{"compound": "SrEu3O4", "space_group": "Pm-3m", "method": "PBEsol+U", "net moment [μB per atom]": 2.62}
{"compound": "huntite-type LaFe3B4O12", "method": "LDA", "remark": "not the ground state", "net moment [μB per atom]": 0.75}
{"compound": "titanium niobium chromium nitride (Ti2Nb3CrN6)", "space_group": "P3m1, trigonal", "system": "+2% strain along the [11-20] axis, no transverse cell relaxation", "method": "PBEsol", "net moment [μB per atom]": 0.18}
{"compound": "FePtPd2", "space_group": "Fm-3m", "system": "at 2 GPa", "method": "PBEsol", "net moment [μB per atom]": 0.96}
{"compound": "Mn2Ir4HgGe", "space_group": "R-3m", "method": "r²SCAN", "net moment [μB per atom]": 1.05}
{"compound": "ordered Ba0.5Sr0.5RuO3", "space_group": "P4/mmm, tetragonal", "system": "under uniaxial strain of +2% in the [110] direction", "method": "optB86b-vdW", "net moment [μB per atom]": 0.36}
{"compound": "Mn5Ga3Al2", "space_group": "C2/m", "system": "spins ferromagnetic", "method": "LDA (VWN)", "net moment [μB per atom]": 1.19}
{"compound": "MoReSe3Te", "space_group": "P3m1, trigonal", "system": "external pressure of 1.5 GPa", "method": "rev-vdW-DF2", "net moment [μB per atom]": 0.06}
{"compound": "VO2", "space_group": "I41/amd", "system": "at 3 GPa", "method": "PBE+U", "net moment [μB per atom]": 0.33}
{"compound": "C14 Laves phase TiFe2", "space_group": "P63/mmc", "method": "PBE", "net moment [μB per atom]": 0.88}
{"compound": "Co-Ag-Al compound CoAgAl2", "space_group": "P4/mmm, tetragonal", "method": "r²SCAN", "net moment [μB per atom]": 0.16}
{"compound": "Fe-Pt-Ni compound Fe3PtNi4", "space_group": "P4/mmm, tetragonal", "system": "under uniaxial strain of +0.5% in the [001] direction", "method": "PBEsol", "net moment [μB per atom]": 1.41}